DFT results

Compound	Symmetry	Functional	Calculated direct gap E_g,dir [eV]	experiment
Ti2BiKO6	Amm2	DFT (PBEsol)	2.942	K0.5Bi0.5TiO3 (alloy, P4mm): optical gap = 3.01 eV (ceramic, direct-gap Tauc plot, UV-visible Tauc plot)